Σ57 (558)[1-10] symmetric tilt grain boundary in bcc Ta; r2SCAN + Landauer transport (remark: this method missed its lab check; may depend on the cell's size); specific resistance 0.586 fΩ m²; mean electron reflection probability 50.2 %; Landauer conductance per area 0.8570 ×10¹⁵ S/m²
asymmetric 61.9° grain boundary (1 -5 5)/(-7 -1 1) (Σ17) in fluorite NiSi2; PBEsol + Landauer transport (remark: the same calculation in r2SCAN missed its lab check on pure metals' clean boundaries; may not be converged); specific resistance 3.10 fΩ m²; mean electron reflection probability (incident from the (1 -5 5) grain) 64.5 %; mean electron reflection probability (incident from the (-7 -1 1) grain) 63.1 %; Landauer conductance per area 0.2058 ×10¹⁵ S/m²
the Σ17 (334)[1-10] symmetric tilt grain boundary in fcc Cu; PBEsol + Landauer transport (remark: the same calculation in r2SCAN missed its lab check; a lower structure may exist; may depend on the cell's size); specific resistance 0.112 fΩ m²; mean electron reflection probability 11.1 %; Landauer conductance per area 0.9908 ×10¹⁵ S/m²
fcc-Ag(111)/hcp-Ru(0001) heterointerface, from bottom to top, interface supercell of 12:13 surface cells, strain no more than 1.6%, close-packed rows 16° off those of the crystal before; PBEsol + Landauer transport (remark: the same calculation in r2SCAN missed its lab check; an idealized interface); specific resistance 1.96 fΩ m²; mean electron reflection probability (incident from the lower Ag) 59.0 %; mean electron reflection probability (incident from the upper Ru) 78.8 %; Landauer conductance per area 0.3509 ×10¹⁵ S/m²
O-decorated interface (7.1 O/nm²) between two (110)-oriented C11b WSi2 crystals, layers listed bottom to top, close-packed directions aligned; PBEsol+SOC + Landauer transport (remark: the same calculation in r2SCAN missed its lab check on sharp joins of pure metals; an idealized interface; sensitive to the cell, as the crystal has few channels; may not be converged; a lower structure may exist); specific resistance 11.1 fΩ m²; mean electron reflection probability 59.5 %; Landauer conductance per area 0.05383 ×10¹⁵ S/m²
Σ41 (443)[1-10] symmetric tilt grain boundary in CsCl-type RhAl; r2SCAN + Landauer transport (remark: this method missed its lab check on pure metals' clean boundaries; a lower structure may exist); specific resistance 3.90 fΩ m²; mean electron reflection probability 62.1 %; Landauer conductance per area 0.1592 ×10¹⁵ S/m²
asymmetric 33.6° grain boundary (-2 -13 5)/(-3 -3 2) (Σ33) in fcc Ir; PBEsol + Landauer transport (remark: the same calculation in r2SCAN missed its lab check); specific resistance 0.664 fΩ m²; mean electron reflection probability (incident from the (-2 -13 5) grain) 58.2 %; mean electron reflection probability (incident from the (-3 -3 2) grain) 55.9 %; Landauer conductance per area 0.8594 ×10¹⁵ S/m²
the fcc Rh(001) / 6.9 N atoms per nm² / fcc Rh(001) junction, listed from the bottom up, close-packed rows parallel; r2SCAN + Landauer transport (remark: this method missed its lab check on sharp joins of pure metals; an idealized interface; it has moments that may be an artifact); specific resistance 0.503 fΩ m²; mean electron reflection probability 54.4 %; Landauer conductance per area 1.080 ×10¹⁵ S/m²
(212) twin in C11b-type MoSi2; LAK + Landauer transport (remark: the same calculation in r2SCAN missed its lab check on pure metals' clean boundaries; sensitive to the cell, as the crystal has few channels); specific resistance 13.9 fΩ m²; mean electron reflection probability 60.9 %; Landauer conductance per area 0.04386 ×10¹⁵ S/m²
7 atomic layers of N-terminated rocksalt TaN(111) between CsCl-type RuAl(110) leads, bottom layer first, near-coincidence cell with 8, 12 and 8 surface unit cells, strain no more than 3%, twist angles between neighbouring crystals' close-packed directions θ1 = 7°, θ2 = 7°; r2SCAN + Landauer transport (remark: this method missed its lab check on sharp joins of pure metals; an idealized interface; a layer is distorted or partly rebuilt; it has moments that may be an artifact); specific resistance 4.88 fΩ m²; mean electron reflection probability 86.9 %; Landauer conductance per area 0.1779 ×10¹⁵ S/m²
bcc W(110) / D023 Al3Zr(114) junction, from bottom to top, interface supercell of 16:2 surface cells, strain no more than 1.6%, close-packed rows 15° off those of the crystal before; PBEsol+SOC + Landauer transport (remark: the same calculation in r2SCAN missed its lab check on sharp joins of pure metals; an idealized interface); specific resistance 2.67 fΩ m²; mean electron reflection probability (incident from the lower W) 71.0 %; mean electron reflection probability (incident from the upper Al3Zr) 44.0 %; Landauer conductance per area 0.2155 ×10¹⁵ S/m²
asymmetric 33.6° grain boundary (-2 -13 5)/(-3 -3 2) (Σ33) in fcc Au; PBEsol+SOC + Landauer transport (remark: the same calculation in r2SCAN missed its lab check; a form of nearly equal energy has another resistance); specific resistance 0.353 fΩ m²; mean electron reflection probability (incident from the (-2 -13 5) grain) 25.2 %; mean electron reflection probability (incident from the (-3 -3 2) grain) 21.6 %; Landauer conductance per area 0.6642 ×10¹⁵ S/m²